Simulation summary

r2SCAN+rVV10 run on orthorhombic YAlO3(100) grown on cubic Ag(110) (remark: this method missed its lab check) finished: static dielectric constant κ of the film's parent bulk crystal perpendicular to the interface = 16.0, bulk high-frequency dielectric constant of the film material along the film normal = 3.89
r2SCAN+rVV10 run on trigonal GeO2(10-10) grown on 1L MoS2 (remark: this method missed its lab check) finished: static dielectric constant κ of the film's parent bulk crystal perpendicular to the interface = 6.02, bulk high-frequency dielectric constant of the film material along the film normal = 2.99
r2SCAN+rVV10 run on Fd-3m MgAl2O4(100) on P-6m2 WN(10-12) (remark: this method missed its lab check) finished: static dielectric constant κ of the film's parent bulk crystal perpendicular to the interface = 7.88, bulk high-frequency dielectric constant of the film material along the film normal = 2.94
r2SCAN+rVV10 run on P42/mnm MgF2(110) on Fm-3m TaC(100) (remark: this method missed its lab check) finished: static dielectric constant κ of the film's parent bulk crystal perpendicular to the interface = 5.29, bulk high-frequency dielectric constant of the film material along the film normal = 1.96
r2SCAN+rVV10 run on cubic C(110) grown on cubic NiAl(110) (remark: this method missed its lab check) finished: static dielectric constant κ of the film's parent bulk crystal perpendicular to the interface = 5.79, bulk high-frequency dielectric constant of the film material along the film normal = 5.79
r2SCAN+rVV10 run on hexagonal AlN(11-20) grown on cubic Nb(100) (remark: this method missed its lab check) finished: static dielectric constant κ of the film's parent bulk crystal perpendicular to the interface = 7.74, bulk high-frequency dielectric constant of the film material along the film normal = 4.19
r2SCAN+rVV10 run on SiO2(001) (I-42d) grown on cubic Cu(100) (remark: this method missed its lab check) finished: static dielectric constant κ of the film's parent bulk crystal perpendicular to the interface = 4.02, bulk high-frequency dielectric constant of the film material along the film normal = 2.21
r2SCAN+rVV10 run on monoclinic Ta2O5(100) grown on tetragonal MoO2(101) (remark: this method missed its lab check) finished: static dielectric constant κ of the film's parent bulk crystal perpendicular to the interface = 28.0, bulk high-frequency dielectric constant of the film material along the film normal = 5.12
r2SCAN+rVV10 run on P41212 TeO2(101) on Im-3m Ta(100) (remark: this method missed its lab check) finished: static dielectric constant κ of the film's parent bulk crystal perpendicular to the interface = 21.9, bulk high-frequency dielectric constant of the film material along the film normal = 5.22
r2SCAN+rVV10 run on P42/nmc HfO2(100), distorted by relaxation, on P42/mnm IrO2(100) (remark: this method missed its lab check) finished: static dielectric constant κ of the film's parent bulk crystal perpendicular to the interface = 89.9, bulk high-frequency dielectric constant of the film material along the film normal = 4.92
r2SCAN+rVV10 run on orthorhombic YScO3(001) grown on cubic Fe(110) (remark: this method missed its lab check) finished: static dielectric constant κ of the film's parent bulk crystal perpendicular to the interface = 23.9, bulk high-frequency dielectric constant of the film material along the film normal = 4.44
r2SCAN+rVV10 run on P42/nmc ZrO2(100), distorted by relaxation, on P42/mnm IrO2(100) (remark: this method missed its lab check) finished: static dielectric constant κ of the film's parent bulk crystal perpendicular to the interface = 65.0, bulk high-frequency dielectric constant of the film material along the film normal = 5.29
r2SCAN+rVV10 run on hexagonal Si3N4(10-10) grown on hexagonal WC(10-11) (remark: this method missed its lab check) finished: static dielectric constant κ of the film's parent bulk crystal perpendicular to the interface = 7.77, bulk high-frequency dielectric constant of the film material along the film normal = 4.01
r2SCAN+rVV10 run on hexagonal Si3N4(0001) grown on cubic Ni(111) (remark: this method missed its lab check) finished: static dielectric constant κ of the film's parent bulk crystal perpendicular to the interface = 7.77, bulk high-frequency dielectric constant of the film material along the film normal = 4.09
r2SCAN+rVV10 run on tetragonal MgF2(100) grown on cubic ZrN(100) (remark: this method missed its lab check) finished: static dielectric constant κ of the film's parent bulk crystal perpendicular to the interface = 5.29, bulk high-frequency dielectric constant of the film material along the film normal = 1.96
r2SCAN+rVV10 run on monoclinic HfZrO4(10-2) grown on tetragonal Mo2N(101), which rearranged (remark: this method missed its lab check) finished: static dielectric constant κ of the film's parent bulk crystal perpendicular to the interface = 20.7, bulk high-frequency dielectric constant of the film material along the film normal = 4.86
r2SCAN+rVV10 run on cubic CaF2(111) grown on 1L WSe2 (remark: this method missed its lab check) finished: static dielectric constant κ of the film's parent bulk crystal perpendicular to the interface = 7.05, bulk high-frequency dielectric constant of the film material along the film normal = 2.20
r2SCAN+rVV10 run on trigonal Ca(OH)2(0001) grown on 1L MoS2 (remark: this method missed its lab check) finished: static dielectric constant κ of the film's parent bulk crystal perpendicular to the interface = 4.34, bulk high-frequency dielectric constant of the film material along the film normal = 2.49
r2SCAN+rVV10 run on SiO2(001) (I-42d) (distorted by relaxation) grown on cubic HfN(100) (remark: this method missed its lab check) finished: static dielectric constant κ of the film's parent bulk crystal perpendicular to the interface = 4.02, bulk high-frequency dielectric constant of the film material along the film normal = 2.21
r2SCAN+rVV10 run on cubic ZrO2(111) grown on cubic CoSi2(111) (remark: this method missed its lab check) finished: static dielectric constant κ of the film's parent bulk crystal perpendicular to the interface = 37.8, bulk high-frequency dielectric constant of the film material along the film normal = 5.33
r2SCAN+rVV10 run on cubic SrF2(111) grown on W(110) (Im-3m) (remark: this method missed its lab check) finished: static dielectric constant κ of the film's parent bulk crystal perpendicular to the interface = 6.49, bulk high-frequency dielectric constant of the film material along the film normal = 2.18
r2SCAN+rVV10 run on Pnma CaZrO3(010) on Fm-3m Al(100) (remark: this method missed its lab check) finished: static dielectric constant κ of the film's parent bulk crystal perpendicular to the interface = 49.4, bulk high-frequency dielectric constant of the film material along the film normal = 4.23
r2SCAN+rVV10 run on Pm-3m LaAlO3(110) on Fm-3m TaC(100) (remark: this method missed its lab check) finished: static dielectric constant κ of the film's parent bulk crystal perpendicular to the interface = 29.5, bulk high-frequency dielectric constant of the film material along the film normal = 4.48
r2SCAN+rVV10 run on Fm-3m BaF2(111) on Fm-3m NiSi2(111) (remark: this method missed its lab check) finished: static dielectric constant κ of the film's parent bulk crystal perpendicular to the interface = 7.33, bulk high-frequency dielectric constant of the film material along the film normal = 2.30